(110) CuCl surface, reaction Cu* + Cl* + Htfac(g) → Cu vacancy + Cu(tfac)(g) + HCl(g) (tfac = trifluoroacetylacetonate) at a top Cu atom (originally bonded to 3 Cl), 1.60 nm² supercell; rev-vdW-DF2//r2SCAN+rVV10 (remark: r2SCAN+rVV10 missed its lab check on which materials etch; the whole slab distorted, so it may not be the real surface); overall reaction energy per atom removed: 2.67 eV
CdF<sub>2</sub> bulk (Fm-3m), etch reaction CdF2(s) + H2(g) → CdHF(g) + HF(g); RPBE//r2SCAN+rVV10 (remark: only r2SCAN+rVV10 has a lab check's verdict); overall reaction energy per atom removed: 1.43 eV
MnCl<sub>2</sub> bulk (R-3m), etch reaction MnCl2(s) + C2H6(g) → MnCl(C2H5)(g) + HCl(g); r2SCAN+rVV10; overall reaction energy per atom removed: 4.50 eV
clean Cu<sub>2</sub>O(111) surface, reaction Cu* + HCl(g) + CO(g) → Cu vacancy holding 1 H + CuCl(CO)(g) at a top Cu atom (originally bonded to 1 O), 1.24 nm² supercell; r2SCAN+rVV10 (remark: not checked against measurements; its electronic state is in doubt); overall reaction energy per atom removed: -0.68 eV
surface-fluorinated monoclinic ZrO<sub>2</sub>(-111) (F coverage: 18.0 atoms/nm²), reaction Zr* + 4 F* + SiH4(g) → Zr vacancy + ZrHF3(g) + SiH3F(g) at a top Zr atom (originally bonded to 6 F; already out on the surface, 6.4 Å from its lattice site), on a reconstructed surface, cell area 1.33 nm²; rev-vdW-DF2//r2SCAN+rVV10 (remark: r2SCAN+rVV10 missed its lab check on which materials etch; the surface has many rebuilt forms, and lower ones may exist; the surface is metastable, as it has a lower form); overall reaction energy per atom removed: 3.11 eV
α-AlF3(01-12) at its fivefold site, reaction Al* + 3 F* + iPrOH(g) → Al vacancy + AlF2(OiPr)(g) + HF(g) at a top Al atom (originally bonded to 5 F), 1.92 nm² cell; rev-vdW-DF2//r2SCAN+rVV10 (remark: r2SCAN+rVV10 missed its lab check on which materials etch); overall reaction energy per atom removed: 5.21 eV
β-ZrF4(100) with one added ZrF4 unit, reaction Zr* + 4 F* + 2 SiH4(g) → ZrH2F2(g) + 2 SiH3F(g) at the added Zr atom (originally bonded to 6 F), 1.54 nm² cell; HSE06-D3(BJ)//r2SCAN+rVV10 (remark: r2SCAN+rVV10 missed its lab check on which materials etch); overall reaction energy per atom removed: 3.89 eV
(110) MgF<sub>2</sub> surface, reaction Mg* + 2 F* + 2 PEt3(g) → Mg vacancy + MgF2(PEt3)2(g) at a top Mg atom (originally bonded to 5 F), 1.58 nm² supercell; ωB97M-V//r2SCAN+rVV10 (remark: not checked against measurements); overall reaction energy per atom removed: 3.91 eV
SnF<sub>4</sub> bulk (I4/mmm), etch reaction SnF4(s) + 4 CH3SH(g) → Sn(SCH3)4(g) + 4 HF(g); r2SCAN+rVV10; overall reaction energy per atom removed: 1.57 eV
fluorinated rutile SnO<sub>2</sub>(110) surface with F coverage of 9.3 nm⁻², reaction Sn* + 4 F* + THF(g) → Sn vacancy + SnF4(THF)(g) at a top Sn atom (originally bonded to 5 O and 1 F), 1.29 nm² supercell; RPBE//r2SCAN+rVV10 (remark: not checked against measurements; sensitive to the slab's thickness); overall reaction energy per atom removed: 2.14 eV
PbF<sub>2</sub>(111) in the β phase, reaction Pb* + 2 F* + H2(g) → Pb vacancy + PbHF(g) + HF(g) at a top Pb atom (originally bonded to 7 F), 1.35 nm² supercell; HSE06-D3(BJ)//r2SCAN+rVV10 (remark: r2SCAN+rVV10 missed its lab check on which materials etch; may include a rearrangement of the surface; the vacancy's form may be peculiar to r2SCAN+rVV10); overall reaction energy per atom removed: 4.25 eV
ScF3(100) at its sixfold site, reaction Sc* + 3 F* + Ga(NMe2)3(g) → Sc vacancy + ScF2(NMe2)(g) + GaF(NMe2)2(g) at a top Sc atom (originally bonded to 6 F), 1.62 nm² cell; r2SCAN+rVV10 (remark: this method missed its lab check on which materials etch; includes a rearrangement of the surface; the vacancy's form may be peculiar to r2SCAN+rVV10); overall reaction energy per atom removed: 5.05 eV
fluorinated bixbyite In<sub>2</sub>O<sub>3</sub>(111) with 3.4 F/nm², reaction In* + 3 F* + 2 iPrOH(g) → In vacancy + InF(OiPr)2(g) + 2 HF(g) at a top In atom (originally bonded to 3 O and 3 F), 1.78 nm² supercell; HSE06-D3(BJ)//r2SCAN+rVV10 (remark: r2SCAN+rVV10 missed its lab check on which materials etch); overall reaction energy per atom removed: 6.59 eV
SrF<sub>2</sub> bulk (Fm-3m), etch reaction SrF2(s) + 2 CF3COOH(g) → Sr(CF3COO)2(g) + 2 HF(g); ωB97M-V//r2SCAN+rVV10 (remark: only r2SCAN+rVV10 has a lab check's verdict); overall reaction energy per atom removed: 3.46 eV
(10-14) MgCl<sub>2</sub> surface, reaction Mg* + 2 Cl* + 2 CH3COOH(g) → Mg vacancy + Mg(CH3COO)2(g) + 2 HCl(g) at a top Mg atom (originally bonded to 5 Cl), 1.56 nm² supercell; RPBE//r2SCAN+rVV10 (remark: r2SCAN+rVV10 missed its lab check on which materials etch); overall reaction energy per atom removed: 1.68 eV
(10-14) FeCl<sub>2</sub> surface, reaction Fe* + 2 Cl* + 2 CO(g) → Fe vacancy + FeCl2(CO)2(g) at a top Fe atom (originally bonded to 5 Cl), 1.50 nm² supercell; r2SCAN+rVV10 (remark: not checked against measurements; includes a rearrangement of the surface; the vacancy's form may be peculiar to r2SCAN+rVV10); overall reaction energy per atom removed: 0.57 eV
bulk InF3 (R-3c), etch reaction InF3(s) + H2O(g) → InF2(OH)(g) + HF(g); ωB97M-V//r2SCAN+rVV10 (remark: only r2SCAN+rVV10 has a lab check's verdict); overall reaction energy per atom removed: 3.74 eV
β-ZrF4(100) with one added ZrF4 unit, reaction Zr* + 4 F* + 2 PEt3(g) → ZrF4(PEt3)2(g) at the added Zr atom (originally bonded to 6 F), 1.54 nm² cell; RPBE//r2SCAN+rVV10 (remark: not checked against measurements); overall reaction energy per atom removed: -0.81 eV
bulk LaCl3 (P63/m), etch reaction LaCl3(s) + 2 NH3(g) → LaCl(NH2)2(g) + 2 HCl(g); r2SCAN+rVV10; overall reaction energy per atom removed: 6.42 eV
CuCl2(001), reaction Cu* + 2 Cl* + 2 Htfac(g) → Cu vacancy + Cu(tfac)2(g) + 2 HCl(g) (tfac = trifluoroacetylacetonate) at a top Cu atom (originally bonded to 4 Cl), 1.67 nm² cell; r2SCAN+rVV10 (remark: this method missed its lab check on which materials etch; a lower magnetic state may exist); overall reaction energy per atom removed: 3.02 eV
clean CaO(100) surface, reaction Ca* + 2 HCOOH(g) → Ca vacancy holding 2 H + Ca(HCOO)2(g) at a top Ca atom (originally bonded to 5 O), 1.37 nm² supercell; RPBE//r2SCAN+rVV10 (remark: r2SCAN+rVV10 missed its lab check on which materials etch); overall reaction energy per atom removed: -0.50 eV
a-HfOF<sub>2</sub>, reaction Hf* + 4 F* + 3 C2H6(g) → Hf vacancy + HfF(C2H5)3(g) + 3 HF(g) at a top Hf atom (originally bonded to 6 F), 1.39 nm² supercell; rev-vdW-DF2//r2SCAN+rVV10 (remark: r2SCAN+rVV10 missed its lab check on which materials etch; one site of one small amorphous model); overall reaction energy per atom removed: 9.54 eV
(100) HfF<sub>4</sub> surface, reaction Hf* + 4 F* + Hdmae(g) → Hf vacancy + HfF3(dmae)(g) + HF(g) (dmae = 2-dimethylaminoethoxide) at a top Hf atom (originally bonded to 6 F), 1.52 nm² supercell; ωB97M-V//r2SCAN+rVV10 (remark: r2SCAN+rVV10 missed its lab check on which materials etch); overall reaction energy per atom removed: 3.30 eV
CuO bulk (P21/c), etch reaction CuO(s) + 2 HCl(g) + 2 PMe3(g) → CuCl2(PMe3)2(g) + H2O(g); HSE06-D3(BJ)//r2SCAN+rVV10 (remark: only r2SCAN+rVV10 has a lab check's verdict; r2SCAN+rVV10 distorts this crystal's cell); overall reaction energy per atom removed: -2.44 eV
chlorinated monoclinic HfO2(-111), with 9.2 Cl per nm², reaction Hf* + 4 Cl* + 2 Hacnac(g) → Hf vacancy + HfCl2(acnac)2(g) + 2 HCl(g) (acnac = 4-iminopent-2-en-2-olate) at a top Hf atom (originally bonded to 4 O and 3 Cl), 1.31 nm² cell; r2SCAN+rVV10 (remark: this method missed its lab check on which materials etch; includes the strain of a crowded layer; may include a rearrangement of the surface); overall reaction energy per atom removed: 0.81 eV
(01-12) GaF<sub>3</sub> with one additional GaF<sub>3</sub> unit, reaction Ga* + 3 F* + TMEDA(g) → GaF3(TMEDA)(g) (TMEDA = tetramethylethylenediamine) at the added Ga atom (originally bonded to 6 F), 2.01 nm² supercell; ωB97M-V//r2SCAN+rVV10 (remark: not checked against measurements); overall reaction energy per atom removed: 0.54 eV